Simulation summary

crystal	theory	remark	result
P63/mmc Ru(0001) on F-43m GaN(110)	r²SCAN+rVV10	this method failed a lab check: work of separation	work of separation 2.43 J/m²
F-43m CuI(100) on Pnma Sb2Se3(100)	r²SCAN+rVV10	-	work of separation 0.209 J/m²; shortest distance across 2.33 Å; interface dipole 0.986 eV
KLuS₂ (101̄4) (R3̄m) on top of CuInSe₂ (110) (I4̄2d)	r²SCAN+rVV10	-	work of separation 0.533 J/m²; shortest distance across 2.30 Å; interface dipole -1.49 eV
TaS₂ (0001) (P6₃/mmc) on top of Ti₂O (011̄1) (P3̄m1), coincidence cell 4	r²SCAN+rVV10	-	work of separation 2.46 J/m²; shortest distance across 2.39 Å; contact potential 2.52 eV
Mo (110)–VC (001) interface	r²SCAN+rVV10	-	work of separation 4.23 J/m²; work of adhesion (at most twice the metal's surface energy) 4.23 J/m²; contact angle 75.3 degrees; spacing 1.46 Å
TiO₂ (112) (I4₁/amd) on top of SnO (001) (P4/nmm)	r²SCAN+rVV10	-	work of separation 0.481 J/m²; shortest distance across 2.84 Å; interface dipole 1.14 eV
Fm-3m SnF3(111) on P42/nmc HfO2(101)	r²SCAN+rVV10	-	work of separation 1.13 J/m²; shortest distance across 2.14 Å; interface dipole -0.352 eV
R-3m BaSiF6(11-20) on Fm-3m Cs2SnCl6(111)	r²SCAN+rVV10	-	work of separation 0.311 J/m²; shortest distance across 2.87 Å; interface dipole 0.630 eV